First-principles data

1. monoclinic Mo2SSe2Te (space group Pm), (001) in-plane biaxial strain of +2%: rVV10 volume 22.6 Å³ per atom
2. triclinic CsTlCu2Br3Cl (space group P1), (001) in-plane biaxial strain of -1.2%: DFT (r2SCAN) volume 33.8 Å³ per atom
3. triclinic LaYO4 (space group P1), (010) in-plane biaxial strain of +4.5%: TM volume 14.8 Å³ per atom
4. tetragonal BaZnAl3 (space group I-4m2): PET-MAD-S 1.6 (machine-learned potential) volume 23.1 Å³ per atom
5. ScNiCoIn (space group F-43m): DFT (PBEsol) volume 14.6 Å³ per atom
6. orthorhombic Ca2Mg2Se3S (space group Amm2): DFT (LDA) volume 23.3 Å³ per atom
7. monoclinic InGaSSe2 (space group Cc): DFT (r2SCAN) volume 26.5 Å³ per atom
8. rhombohedral ordered InAs0.8Sb0.2 (space group R3m), 0.5 GPa: PET-OMAD-S (machine-learned potential) volume 29.2 Å³ per atom